Simulation summary

| Crystal | Symmetry | Functional | E_form [eV/atom] |
|---|---|---|---|
| SrTiF6 (strontium titanium fluoride) | R-3 | DFT (r2SCAN) | -3.91 |
| GeAs2Se5 | C2 | r2SCAN+rVV10 | -0.17 |